First-principles data

Co1 Ni1 Si1 (Pnma) by r²SCAN → N(EF) 0.59 per eV per atom